Relaxed structures from a DFT study of Pt on Ga's site in GaAlSb2 (P-4m2)

They can include metastable forms and reference structures, such as a clean host or a free molecule. Learned potentials proposed many of the starting structures, and made any amorphous part.

A periodic cell (Al24Ga23PtSb48, atomic moments summing to 0.6 μB), relaxed in r2SCAN+rVV10:
96
Lattice="8.6766 0 -12.2576 4.3383 13.0149 -6.1288 8.6766 4.3383 12.2576" pbc="T T T"
Sb 10.876 8.716 -13.845
Sb 10.863 13.023 -13.817
Sb 15.181 13.023 -13.823
Ga 13.018 8.681 -12.284
Ga 13.026 13.011 -12.282
Pt 8.704 0.067 -12.177
Sb 8.615 2.235 -10.792
Sb 13.012 6.511 -10.756
Sb 8.686 6.563 -10.758
Sb 13.026 10.847 -10.751
Sb 8.697 10.866 -10.751
Sb 17.366 15.194 -10.729
Al 10.788 2.176 -9.248
Al 10.846 6.505 -9.208
Al 6.526 10.819 -9.197
Al 10.863 10.837 -9.202
Al 15.188 10.836 -9.197
Al 15.185 15.176 -9.206
Sb 10.844 4.332 -7.67
Sb 6.529 8.642 -7.67
Sb 10.863 8.67 -7.655
Sb 10.862 13.012 -7.665
Sb 15.193 13.011 -7.66
Sb 6.488 4.327 -7.637
Sb 15.184 8.671 -7.647
Sb 6.463 12.902 -7.556
Ga 8.678 4.335 -6.145
Ga 13.005 4.339 -6.134
Ga 8.69 8.672 -6.142
Ga 13.024 8.668 -6.116
Ga 8.693 13.008 -6.139
Ga 13.027 13.023 -6.137
Ga 17.363 13.02 -6.135
Sb 4.405 10.841 -4.775
Sb 4.298 2.131 -4.572
Sb 8.676 2.166 -4.623
Sb 4.331 6.479 -4.6
Sb 8.679 6.506 -4.618
Sb 13.024 6.498 -4.586
Sb 8.708 10.844 -4.616
Sb 13.017 10.856 -4.615
Sb 17.342 10.853 -4.602
Sb 13.005 15.193 -4.609
Sb 17.342 15.198 -4.621
Al 19.57 15.237 -3.171
Al 6.504 2.16 -3.081
Al 6.509 6.499 -3.078
Al 10.84 6.505 -3.072
Al 10.86 10.843 -3.062
Al 19.514 10.843 -3.07
Al 6.512 10.856 -3.124
Al 15.172 10.862 -3.065
Al 15.176 15.19 -3.068
Al 2.113 2.105 -2.984
Al 15.178 6.482 -3.012
Sb 6.499 8.687 -1.56
Sb 2.149 4.329 -1.519
Sb 6.494 4.331 -1.537
Sb 10.822 4.335 -1.541
Sb 10.841 8.675 -1.528
Sb 15.163 8.689 -1.53
Sb 10.846 13.02 -1.526
Sb 15.176 13.028 -1.518
Sb 15.235 4.334 -1.413
Ga 4.326 4.329 -0.011
Ga 8.66 4.339 -0.01
Ga 12.988 4.359 -0.013
Ga 8.661 8.688 -0.027
Ga 12.999 8.68 0.002
Ga 17.324 8.751 -0.016
Ga 8.668 13.026 -0.018
Ga 13.007 13.025 0.014
Ga 17.376 13.065 -0.041
Sb 4.32 2.166 1.516
Sb 8.658 6.521 1.504
Sb 12.985 6.516 1.524
Sb 13.006 10.849 1.527
Sb 8.67 10.853 1.505
Sb 13.013 15.193 1.545
Al 15.158 6.532 3.049
Al 15.19 10.823 3.047
Al 6.493 2.171 3.057
Al 6.497 6.506 3.056
Al 10.816 6.514 3.064
Al 10.831 10.84 3.061
Al 10.852 15.217 3.108
Sb 6.502 4.341 4.603
Sb 10.834 4.345 4.604
Sb 10.828 8.674 4.616
Sb 10.849 13.01 4.595
Ga 8.668 4.335 6.14
Ga 13.023 4.342 6.106
Ga 13.031 12.959 6.096
Ga 12.987 8.649 6.153
Ga 8.665 8.668 6.152
Sb 8.659 6.494 7.681

A periodic cell (Al24Ga23PtSb48, charge +1), relaxed in r2SCAN+rVV10:
96
Lattice="8.6766 0 -12.2576 4.3383 13.0149 -6.1288 8.6766 4.3383 12.2576" pbc="T T T"
Sb 10.872 8.706 -13.834
Sb 10.863 13.02 -13.807
Sb 15.187 13.02 -13.803
Ga 13.016 8.674 -12.277
Ga 13.026 13.013 -12.271
Pt 8.689 0.019 -12.236
Sb 8.56 2.189 -10.838
Sb 8.68 6.547 -10.757
Sb 13.007 6.497 -10.762
Sb 13.024 10.839 -10.755
Sb 8.695 10.853 -10.755
Sb 17.388 15.208 -10.708
Al 10.781 2.127 -9.28
Al 10.846 6.499 -9.213
Al 6.526 10.799 -9.217
Al 10.86 10.832 -9.209
Al 15.187 10.847 -9.204
Sb 10.821 4.301 -7.703
Sb 6.533 8.643 -7.671
Sb 10.861 8.663 -7.666
Sb 15.191 8.673 -7.667
Sb 10.853 13.005 -7.679
Sb 15.193 13.014 -7.665
Sb 6.497 4.341 -7.639
Sb 6.478 12.913 -7.585
Ga 13.001 4.321 -6.157
Ga 4.371 8.624 -6.153
Ga 8.681 4.329 -6.141
Ga 8.698 8.661 -6.143
Ga 13.03 8.681 -6.142
Ga 8.701 12.985 -6.131
Ga 13.019 13.023 -6.149
Ga 17.362 13.023 -6.138
Sb 4.428 10.853 -4.717
Sb 4.309 2.14 -4.585
Sb 8.682 2.163 -4.618
Sb 4.342 6.482 -4.603
Sb 8.686 6.496 -4.62
Sb 13.003 6.496 -4.636
Sb 8.702 10.824 -4.616
Sb 13.013 10.853 -4.631
Sb 17.349 10.85 -4.616
Sb 13.01 15.185 -4.624
Sb 17.362 15.199 -4.628
Al 6.505 2.166 -3.079
Al 10.856 2.169 -3.07
Al 6.518 6.497 -3.077
Al 10.851 6.51 -3.077
Al 15.168 6.545 -3.073
Al 6.542 10.837 -3.077
Al 10.863 10.846 -3.07
Al 15.173 10.882 -3.089
Al 15.183 15.204 -3.082
Al 19.573 15.225 -3.149
Sb 2.153 4.324 -1.536
Sb 6.506 4.33 -1.536
Sb 10.842 4.343 -1.541
Sb 6.506 8.666 -1.54
Sb 10.839 8.678 -1.539
Sb 15.154 8.719 -1.547
Sb 10.848 13.021 -1.539
Sb 15.18 13.039 -1.538
Sb 15.22 4.441 -1.432
Ga 4.328 4.327 -0.022
Ga 8.676 4.343 -0.011
Ga 12.991 4.374 0.011
Ga 8.675 8.688 -0.016
Ga 12.996 8.691 -0.011
Ga 17.322 8.733 -0.036
Ga 8.692 13.038 -0.001
Ga 13.013 13.025 -0.007
Ga 17.367 13.045 -0.05
Sb 4.315 2.152 1.494
Sb 8.66 6.514 1.502
Sb 12.972 6.535 1.526
Sb 8.676 10.855 1.506
Sb 13.007 10.855 1.513
Sb 13.017 15.192 1.524
Al 6.492 2.168 3.041
Al 6.494 6.509 3.045
Al 15.184 10.823 3.038
Al 10.808 6.527 3.066
Al 15.136 6.527 3.061
Al 10.841 10.863 3.056
Al 10.898 15.243 3.131
Sb 6.495 4.334 4.581
Sb 10.837 4.349 4.593
Sb 10.834 8.693 4.603
Sb 10.86 13.032 4.607
Ga 8.662 4.336 6.115
Ga 13.019 4.342 6.103
Ga 8.671 8.675 6.133
Ga 12.99 8.652 6.135
Sb 8.664 6.494 7.653
Al 10.799 6.445 9.242
Al 10.84 10.841 9.181

A periodic cell (Al24Ga23PtSb48, charge -1), relaxed in r2SCAN+rVV10:
96
Lattice="8.6766 0 -12.2576 4.3383 13.0149 -6.1288 8.6766 4.3383 12.2576" pbc="T T T"
Al 10.93 10.882 -15.369
Sb 10.872 8.685 -13.825
Sb 10.843 13.018 -13.778
Sb 15.204 13.007 -13.763
Ga 8.71 8.646 -12.298
Ga 13.013 8.662 -12.259
Ga 13.019 13.011 -12.262
Sb 8.665 6.466 -10.767
Sb 8.708 10.816 -10.791
Sb 8.525 2.044 -10.705
Sb 12.995 6.482 -10.746
Sb 13.025 10.838 -10.741
Sb 17.374 15.206 -10.715
Al 10.761 2.119 -9.238
Al 6.512 6.507 -9.195
Al 10.822 6.491 -9.209
Al 10.845 10.856 -9.216
Al 15.195 10.853 -9.197
Sb 10.816 4.302 -7.686
Sb 6.5 8.678 -7.666
Sb 10.821 8.68 -7.692
Sb 15.188 8.675 -7.668
Sb 6.396 12.877 -7.684
Sb 10.826 13.005 -7.651
Sb 15.201 13.023 -7.652
Sb 6.478 4.375 -7.607
Ga 12.989 4.332 -6.153
Ga 12.99 8.706 -6.181
Ga 8.587 12.972 -6.194
Ga 4.345 0.004 -6.128
Ga 8.671 4.339 -6.124
Ga 4.321 4.361 -6.083
Ga 8.668 8.679 -6.142
Ga 4.372 8.78 -6.078
Ga 13.016 13.019 -6.144
Ga 17.383 13.045 -6.129
Sb 12.954 6.537 -4.679
Sb 4.299 2.165 -4.583
Sb 8.669 2.164 -4.604
Sb 8.663 6.511 -4.607
Sb 4.326 6.553 -4.59
Sb 8.69 10.839 -4.611
Sb 13.023 10.848 -4.622
Sb 17.364 10.854 -4.621
Sb 4.487 10.979 -4.567
Sb 13.018 15.184 -4.615
Sb 17.407 15.237 -4.637
Al 15.114 6.566 -3.16
Al 6.489 2.154 -3.068
Al 10.847 2.179 -3.066
Al 6.498 6.5 -3.055
Al 10.831 6.511 -3.072
Al 10.856 10.837 -3.075
Al 15.194 10.861 -3.079
Al 15.222 15.21 -3.099
Al 2.162 6.477 -3.049
Al 6.575 10.798 -2.993
Sb 15.278 4.498 -1.563
Sb 15.172 8.686 -1.551
Sb 15.203 13.037 -1.551
Sb 2.126 4.282 -1.519
Sb 6.495 4.321 -1.526
Sb 10.863 4.347 -1.523
Sb 6.54 8.637 -1.471
Sb 10.848 8.674 -1.521
Sb 10.85 13.012 -1.539
Ga 13.097 4.394 -0.06
Ga 4.308 4.306 -0.013
Ga 8.68 4.338 -0.013
Pt 17.337 4.34 -0.017
Ga 17.305 8.564 0.027
Ga 8.704 8.669 0.042
Ga 13.021 8.68 -0.003
Ga 8.696 13.034 0.016
Ga 13.028 13.025 -0.025
Sb 4.282 2.121 1.493
Sb 8.68 6.49 1.541
Sb 13.004 6.517 1.528
Sb 8.702 10.86 1.54
Sb 13.025 10.858 1.511
Sb 13.02 15.183 1.5
Al 6.475 2.156 3.027
Al 15.228 15.136 2.985
Al 6.49 6.5 3.053
Al 10.848 6.522 3.072
Al 15.124 6.551 3.135
Al 10.875 10.9 3.084
Al 10.883 15.283 3.093
Sb 6.49 4.322 4.583
Sb 10.856 4.347 4.598
Sb 10.862 8.706 4.6
Sb 10.887 13.086 4.619
Ga 8.671 4.337 6.105
Ga 8.689 8.681 6.114
Sb 8.657 6.508 7.627
Al 10.791 6.417 9.224

A periodic cell (Al24Ga23PtSb48, charge -2, atomic moments summing to 0.6 μB), relaxed in r2SCAN+rVV10:
96
Lattice="8.6766 0 -12.2576 4.3383 13.0149 -6.1288 8.6766 4.3383 12.2576" pbc="T T T"
Al 10.902 10.862 -15.377
Sb 10.86 8.688 -13.81
Sb 10.851 13.018 -13.807
Sb 15.174 13.014 -13.818
Ga 8.702 8.672 -12.274
Ga 13.019 8.671 -12.269
Ga 8.699 13.018 -12.266
Ga 13.017 13.015 -12.28
Ga 8.664 4.265 -12.188
Sb 8.692 10.838 -10.761
Sb 17.343 15.166 -10.758
Sb 8.665 2.086 -10.703
Sb 8.675 6.504 -10.747
Sb 13.011 6.502 -10.739
Sb 13.028 10.844 -10.743
Al 6.528 2.201 -9.189
Al 10.814 2.2 -9.199
Al 6.519 6.518 -9.184
Al 10.837 6.517 -9.196
Al 15.196 10.846 -9.194
Al 6.544 10.87 -9.197
Al 10.853 10.862 -9.209
Sb 6.494 8.691 -7.66
Sb 10.831 8.695 -7.664
Sb 10.886 13.02 -7.651
Sb 15.22 13.021 -7.655
Sb 6.49 4.357 -7.634
Sb 10.862 4.357 -7.642
Sb 15.188 8.675 -7.648
Sb 6.471 12.956 -7.6
Ga 8.67 13.01 -6.19
Ga 4.337 4.351 -6.101
Ga 8.679 4.354 -6.137
Ga 13.014 4.353 -6.11
Ga 8.658 8.7 -6.133
Ga 12.999 8.681 -6.143
Ga 4.348 8.761 -6.084
Ga 13.049 13.017 -6.138
Ga 17.388 13.028 -6.128
Sb 4.365 10.998 -4.684
Sb 4.321 2.165 -4.599
Sb 8.675 2.172 -4.622
Sb 4.329 6.537 -4.605
Sb 8.66 6.522 -4.608
Sb 13.012 6.53 -4.6
Sb 13.027 10.846 -4.607
Sb 17.359 10.849 -4.601
Sb 8.688 10.867 -4.607
Sb 13.018 15.184 -4.603
Sb 17.369 15.209 -4.621
Al 6.505 2.163 -3.078
Al 10.842 2.175 -3.079
Al 6.493 6.51 -3.057
Al 10.83 6.51 -3.07
Al 6.481 10.843 -3.104
Al 10.851 10.842 -3.068
Al 15.191 10.828 -3.051
Al 15.205 15.187 -3.072
Al 2.168 2.094 -3.016
Al 2.174 6.486 -3.048
Al 15.161 6.461 -3.035
Sb 2.128 4.306 -1.517
Sb 6.469 4.33 -1.526
Sb 10.799 4.34 -1.531
Sb 15.204 4.317 -1.497
Sb 6.519 8.688 -1.526
Sb 10.854 8.676 -1.517
Sb 15.2 8.653 -1.512
Sb 10.85 13.013 -1.521
Sb 15.188 13.016 -1.525
Ga 13.014 4.342 -0.073
Pt 17.337 4.419 -0.065
Ga 4.298 4.319 -0.002
Ga 8.639 4.332 -0.012
Ga 8.682 8.669 0.009
Ga 13.027 8.665 0.008
Ga 8.65 13.006 -0.028
Ga 13.021 13.028 0.015
Sb 4.322 2.146 1.517
Sb 8.683 6.496 1.532
Sb 13.031 6.485 1.516
Sb 8.691 10.848 1.524
Sb 13.021 10.845 1.527
Sb 13.016 15.188 1.55
Al 6.493 2.169 3.056
Al 6.506 6.503 3.066
Al 10.868 6.504 3.061
Al 10.856 10.856 3.083
Al 10.814 15.222 3.066
Sb 6.51 4.336 4.614
Sb 10.852 4.337 4.611
Sb 10.846 8.672 4.615
Sb 10.875 13.037 4.603
Ga 8.682 4.334 6.146
Ga 8.68 8.659 6.153
Sb 8.671 6.493 7.686

A periodic cell (Al24Ga23PtSb48, atomic moments summing to 0.6 μB), relaxed in r2SCAN+rVV10 with forces of up to 0.10 eV/Å left:
96
Lattice="8.6766 0 -12.2576 4.3383 13.0149 -6.1288 8.6766 4.3383 12.2576" pbc="T T T"
Sb 10.842 8.687 -13.798
Sb 10.853 13.009 -13.812
Sb 15.181 13.017 -13.811
Ga 13.014 8.676 -12.277
Ga 8.689 13.014 -12.275
Ga 13.017 13.012 -12.283
Sb 8.655 2.139 -10.832
Sb 13.017 10.842 -10.755
Sb 8.673 6.524 -10.731
Sb 13.013 6.505 -10.747
Sb 8.664 10.857 -10.726
Sb 17.36 15.191 -10.728
Al 10.826 2.151 -9.254
Al 10.851 6.511 -9.197
Al 10.852 10.85 -9.208
Al 15.18 10.844 -9.201
Al 6.503 10.872 -9.163
Sb 6.516 4.33 -7.675
Sb 10.847 4.319 -7.683
Sb 6.512 8.682 -7.655
Sb 10.859 8.681 -7.659
Sb 10.895 13.018 -7.675
Sb 15.201 13.014 -7.666
Sb 15.19 8.676 -7.65
Sb 6.536 13.027 -7.568
Ga 8.687 4.334 -6.148
Ga 13.019 4.332 -6.138
Ga 4.344 8.657 -6.134
Ga 8.69 8.678 -6.139
Ga 13.023 8.674 -6.125
Ga 8.744 13.008 -6.146
Ga 13.042 13.019 -6.141
Ga 17.359 13.017 -6.134
Sb 4.332 10.893 -4.691
Sb 4.331 2.164 -4.613
Sb 8.677 2.162 -4.629
Sb 4.339 6.497 -4.618
Sb 8.678 6.503 -4.626
Sb 13.015 6.497 -4.605
Sb 8.69 10.845 -4.614
Sb 13.014 10.85 -4.615
Sb 17.345 10.852 -4.603
Sb 13.011 15.179 -4.611
Sb 17.337 15.183 -4.611
Al 6.509 2.173 -3.084
Al 10.838 2.172 -3.076
Al 6.509 6.507 -3.079
Al 10.839 6.51 -3.073
Al 10.851 10.846 -3.062
Al 6.49 10.856 -3.115
Al 15.173 10.863 -3.063
Al 15.175 15.189 -3.06
Al 19.538 15.183 -3.114
Al 2.172 2.141 -3.04
Al 15.174 6.491 -3.028
Sb 6.499 8.686 -1.555
Sb 2.158 4.339 -1.532
Sb 6.486 4.337 -1.538
Sb 10.793 4.338 -1.539
Sb 10.844 8.675 -1.527
Sb 15.171 8.692 -1.53
Sb 10.848 13.02 -1.524
Sb 15.17 13.026 -1.508
Sb 15.155 4.363 -1.409
Ga 4.324 4.335 -0.009
Ga 8.641 4.333 -0.005
Ga 12.939 4.336 -0.002
Ga 8.665 8.676 -0.017
Ga 13.011 8.673 0.003
Ga 17.342 8.695 -0.009
Ga 8.674 13.024 -0.01
Ga 13.004 13.029 0.025
Ga 17.354 13.026 -0.006
Sb 4.347 2.16 1.505
Sb 8.661 6.505 1.511
Sb 12.981 6.504 1.525
Sb 8.667 10.844 1.505
Sb 13.002 10.845 1.526
Sb 13.005 15.199 1.56
Al 15.184 6.494 3.016
Al 6.504 2.175 3.063
Al 6.5 6.512 3.062
Al 10.819 6.516 3.068
Al 10.828 10.85 3.06
Al 15.176 10.848 3.057
Al 10.843 15.223 3.117
Sb 6.516 4.341 4.604
Sb 10.842 4.344 4.609
Sb 10.83 8.682 4.612
Sb 10.85 13.019 4.605
Ga 8.677 4.339 6.145
Ga 13.019 8.659 6.107
Ga 8.671 8.669 6.155
Sb 8.668 6.494 7.684
Al 10.845 10.844 9.185
Pt 8.683 4.35 12.201

A periodic cell (Al12Ga11PtSb24, charge +1), relaxed in r2SCAN+rVV10:
48
Lattice="-4.3383 -8.6766 -6.1288 4.3383 -8.6766 6.1288 -8.6766 4.3383 6.1288" pbc="T T T"
Al -2.127 -10.883 -2.987
Al -6.509 -6.536 -3.047
Al -2.125 -6.506 -2.99
Sb -2.178 -13.091 -1.509
Sb -6.516 -8.694 -1.504
Sb -2.17 -8.7 -1.485
Sb -6.592 -4.352 -1.505
Sb -2.22 -4.295 -1.502
Ga -4.355 -8.686 0.024
Ga -8.827 -4.361 0.002
Ga -4.396 -4.341 0.013
Ga -0.031 -4.247 -0.008
Sb -4.377 -10.881 1.532
Sb -0.038 -10.921 1.48
Sb -8.7 -6.527 1.522
Sb -4.356 -6.516 1.531
Sb -0.05 -6.479 1.472
Sb -8.691 -2.183 1.515
Sb -4.319 -2.166 1.524
Sb 0.067 -15.302 1.593
Sb 0.077 -2.085 1.592
Al -6.585 -10.862 3.027
Al -2.19 -10.89 3.046
Al -6.511 -2.179 3.038
Al -6.528 -6.523 3.05
Al -2.178 -6.523 3.054
Al -2.156 -2.172 3.075
Sb 2.243 -8.681 4.454
Sb -6.725 -13.036 4.625
Sb -6.515 -8.712 4.577
Sb -2.12 -8.71 4.571
Sb -6.526 -4.351 4.579
Sb -2.161 -4.363 4.595
Sb -6.551 -0.008 4.589
Ga -8.668 -8.81 6.107
Ga -4.31 -8.725 6.069
Ga 0.082 -8.69 6.11
Ga -8.677 -4.357 6.118
Ga -4.354 -4.354 6.086
Ga -0.008 -4.367 6.135
Ga -4.373 0.004 6.101
Pt 4.187 -8.698 6.15
Sb -4.365 -6.544 7.581
Sb -4.379 -2.182 7.593
Sb -0.003 -6.522 7.667
Al -6.54 -6.558 9.1
Al -6.557 -2.149 9.095
Al -2.233 -6.543 9.153

A periodic cell (Al12Ga11PtSb24, atomic moments summing to 0.6 μB), relaxed in r2SCAN+rVV10:
48
Lattice="-4.3383 -8.6766 -6.1288 4.3383 -8.6766 6.1288 -8.6766 4.3383 6.1288" pbc="T T T"
Al -6.503 -6.522 -3.043
Sb -2.15 -13.084 -1.542
Sb -6.518 -8.687 -1.503
Sb -2.138 -8.683 -1.506
Sb -6.534 -4.337 -1.516
Sb -2.18 -4.302 -1.508
Ga -4.327 -8.685 -0.009
Ga -8.759 -4.338 -0.04
Ga -4.358 -4.338 0.009
Ga 0.001 -4.223 0.001
Pt -0.03 -0.011 0.009
Sb -4.318 -10.879 1.485
Sb 0.017 -10.919 1.475
Sb -8.694 -6.502 1.506
Sb -4.341 -6.524 1.517
Sb -0.001 -6.472 1.483
Sb -8.679 -2.177 1.507
Sb -4.322 -2.165 1.522
Sb 0.036 -15.315 1.606
Sb 0.028 -2.058 1.609
Al -6.495 -10.877 3.003
Al -2.147 -10.884 3.026
Al -6.523 -6.523 3.044
Al -2.158 -6.53 3.039
Al -6.509 -2.161 3.043
Al -10.811 -6.528 3.109
Al -10.804 -2.158 3.107
Al -2.17 -2.181 3.093
Sb 2.27 -8.703 4.538
Sb -6.62 -13.022 4.585
Sb -6.496 -8.719 4.564
Sb -2.116 -8.713 4.563
Sb -2.152 -4.378 4.594
Sb -6.498 -4.346 4.576
Sb -6.523 0.022 4.584
Ga -8.654 -8.824 6.106
Ga -4.303 -8.718 6.064
Ga 0.093 -8.71 6.07
Ga -4.329 -4.363 6.105
Ga 0.025 -4.386 6.11
Ga -8.652 -4.348 6.119
Ga -4.361 0.003 6.122
Sb -4.323 -6.554 7.599
Sb 0.033 -6.549 7.631
Sb -4.334 -2.187 7.61
Al -6.494 -6.536 9.125
Al -2.157 -6.506 9.138
Al -6.507 -2.197 9.13

A periodic cell (Al12Ga11PtSb24, charge +2, net moment 1 μB), relaxed in HSE06:
48
Lattice="-4.3383 -8.6766 -6.1288 4.3383 -8.6766 6.1288 -8.6766 4.3383 6.1288" pbc="T T T"
Pt -4.332 -8.682 -6.116
Al -6.534 -6.538 -3.101
Sb -6.476 -4.353 -1.562
Sb -2.184 -4.358 -1.576
Sb -2.21 -12.995 -1.532
Sb -6.491 -8.688 -1.544
Sb -2.194 -8.691 -1.536
Ga -8.651 -8.691 0
Ga -4.348 -8.683 0.004
Ga -8.596 -4.363 0.03
Ga -4.326 -4.356 -0.022
Sb -0.028 -15.185 1.435
Sb 0.005 -2.197 1.424
Sb -8.639 -6.536 1.533
Sb -4.33 -6.51 1.51
Sb -8.653 -2.169 1.522
Sb -4.343 -2.186 1.503
Sb -4.365 -10.849 1.559
Sb 0.002 -10.813 1.571
Sb 0.014 -6.528 1.555
Al -10.84 -6.488 3.003
Al -10.848 -2.218 2.996
Al -2.171 -2.148 3.011
Al -6.533 -10.842 3.111
Al -2.187 -10.841 3.069
Al -6.476 -6.503 3.063
Al -2.175 -6.494 3.053
Al -6.491 -2.197 3.054
Sb -6.491 -8.664 4.616
Sb -2.193 -8.662 4.592
Sb -6.495 -4.346 4.604
Sb -2.165 -4.319 4.569
Sb -6.472 -0.027 4.59
Sb -6.506 -13.018 4.737
Sb 2.169 -8.653 4.744
Ga -8.667 -0.076 6.028
Ga -8.688 -8.602 6.056
Ga -8.677 -4.337 6.085
Ga -4.325 -4.323 6.116
Ga -0.034 -4.307 6.131
Ga -4.335 -8.666 6.151
Ga -0.08 -8.665 6.178
Sb -4.333 -6.48 7.665
Sb -0.048 -6.463 7.675
Sb -4.326 -2.181 7.67
Al -6.478 -6.49 9.213
Al -2.211 -6.509 9.237
Al -6.477 -2.153 9.208

A periodic cell (Al12Ga11PtSb24, charge +1), relaxed in HSE06:
48
Lattice="-4.3383 -8.6766 -6.1288 4.3383 -8.6766 6.1288 -8.6766 4.3383 6.1288" pbc="T T T"
Al -6.519 -6.555 -3.139
Sb -2.226 -12.992 -1.557
Sb -6.399 -4.365 -1.603
Sb -2.15 -4.361 -1.598
Sb -6.505 -8.686 -1.548
Sb -2.191 -8.691 -1.544
Ga -8.643 -8.703 0.036
Ga -4.351 -8.688 -0.006
Ga -8.474 -4.367 0.011
Ga -4.283 -4.352 -0.036
Sb -0.024 -15.274 1.39
Sb 0.01 -2.104 1.379
Sb -8.621 -6.525 1.54
Sb -4.334 -6.51 1.5
Sb 0.013 -6.513 1.548
Sb -8.635 -2.182 1.527
Sb -4.35 -2.185 1.496
Sb -4.373 -10.851 1.553
Sb -0.003 -10.83 1.56
Al -10.85 -6.477 2.98
Al -2.184 -6.493 3.048
Al -10.858 -2.227 2.973
Al -2.155 -2.133 2.986
Al -2.192 -10.834 3.063
Al 2.173 -10.792 3.114
Al -6.469 -6.509 3.081
Al 2.175 -6.532 3.114
Al -6.482 -2.19 3.074
Al -6.511 -10.878 3.157
Sb -6.514 -8.67 4.63
Sb -2.276 -8.656 4.592
Sb -6.491 -4.345 4.619
Sb -2.175 -4.309 4.555
Sb -6.451 -0.018 4.605
Sb -6.384 -13.015 4.818
Sb 2.047 -8.66 4.807
Ga -8.652 -0.031 6.044
Ga -8.719 -8.645 6.067
Ga -8.683 -4.338 6.094
Ga -4.317 -4.323 6.139
Ga -0.041 -4.312 6.124
Ga -4.382 -8.655 6.189
Ga -0.186 -8.664 6.162
Sb -4.33 -6.468 7.711
Sb -0.066 -6.47 7.669
Sb -4.324 -2.195 7.716
Al -2.188 -6.467 9.286
Pt -4.336 -4.341 12.086

A periodic cell (Al12Ga11PtSb24, net moment 1 μB), relaxed in HSE06:
48
Lattice="-4.3383 -8.6766 -6.1288 4.3383 -8.6766 6.1288 -8.6766 4.3383 6.1288" pbc="T T T"
Al -6.5 -6.526 -3.081
Sb -2.187 -13.039 -1.529
Sb -6.51 -8.667 -1.511
Sb -2.16 -8.67 -1.499
Sb -6.476 -4.337 -1.546
Sb -2.157 -4.291 -1.545
Ga -0.02 -13.108 -0.009
Ga -8.67 -8.671 0.033
Ga -4.342 -8.668 0.016
Ga -8.646 -4.337 -0.012
Ga -4.318 -4.318 -0.006
Sb 0.047 -15.328 1.546
Sb -0.01 -10.879 1.512
Sb -4.36 -10.848 1.543
Sb -8.643 -6.495 1.542
Sb -4.339 -6.488 1.523
Sb -0.021 -6.446 1.495
Sb -8.647 -2.163 1.533
Sb -4.319 -2.144 1.516
Sb 0.092 -2.016 1.551
Al 2.151 -10.8 3.049
Al 2.13 -6.504 3.033
Al -2.133 -2.124 3.04
Al -6.523 -10.879 3.111
Al -2.176 -10.839 3.059
Al -10.791 -6.498 3.103
Al -6.492 -6.501 3.084
Al -2.174 -6.488 3.057
Al -10.806 -2.17 3.084
Al -6.481 -2.153 3.069
Sb -6.524 -8.684 4.612
Sb -2.217 -8.663 4.591
Sb 2.113 -8.635 4.596
Sb -6.496 -4.324 4.608
Sb -2.166 -4.313 4.577
Sb -6.489 0.021 4.609
Sb -6.55 -13.011 4.738
Ga -4.362 -8.665 6.145
Ga -0.05 -8.659 6.101
Pt 4.229 -8.678 6.064
Ga -8.669 -4.324 6.13
Ga -4.324 -4.324 6.133
Ga -0.014 -4.328 6.131
Ga -8.665 0.115 6.112
Sb -4.332 -6.488 7.675
Sb -0.016 -6.493 7.661
Sb -4.341 -2.173 7.68
Al -2.171 -6.463 9.232

A periodic cell (Al12Ga11PtSb24, charge -1), relaxed in HSE06:
48
Lattice="-4.3383 -8.6766 -6.1288 4.3383 -8.6766 6.1288 -8.6766 4.3383 6.1288" pbc="T T T"
Al -2.147 -10.832 -3.026
Al -6.526 -6.497 -3.038
Al -2.16 -6.488 -3.042
Sb -2.172 -13.045 -1.543
Sb -6.531 -8.658 -1.493
Sb -2.151 -8.657 -1.506
Sb -6.474 -4.308 -1.522
Sb -2.147 -4.282 -1.531
Ga -0.024 -13.176 0.019
Ga -8.692 -8.667 0.044
Ga -4.335 -8.659 0.001
Ga 0.006 -8.659 0.014
Ga -8.674 -4.321 -0.046
Ga -4.313 -4.306 0.005
Ga 0.01 -4.156 0.021
Sb 0.011 -10.899 1.498
Sb -4.333 -10.841 1.506
Sb -8.675 -6.477 1.535
Sb -4.351 -6.488 1.529
Sb -0.012 -6.426 1.493
Sb -8.678 -2.161 1.525
Sb -4.335 -2.139 1.533
Sb -0.014 -15.382 1.607
Sb 0.028 -1.947 1.599
Al -2.16 -10.839 3.045
Al -6.484 -10.895 3.067
Al 2.16 -10.79 3.058
Al -6.521 -6.51 3.085
Al -2.174 -6.496 3.055
Al 2.133 -6.538 3.051
Al -6.511 -2.137 3.072
Al -2.162 -2.136 3.084
Sb -6.52 -13.017 4.64
Sb -6.538 -8.709 4.599
Sb -2.203 -8.671 4.587
Sb 2.185 -8.655 4.627
Sb -6.503 -4.321 4.603
Sb -2.178 -4.334 4.597
Sb -6.505 0.046 4.607
Ga -4.367 -8.669 6.125
Ga 0.001 -8.683 6.06
Ga -4.337 -4.338 6.145
Ga 0.003 -4.347 6.122
Sb 0.012 -6.528 7.627
Sb -4.327 -6.51 7.675
Sb -4.343 -2.174 7.68
Al -2.126 -6.455 9.186
Pt -4.343 -4.323 12.192
